DFT results

We ran DFT-r2SCAN on rhombohedral HNU in R-3m, #166 and found that its volume is 13.1 Å³ per atom.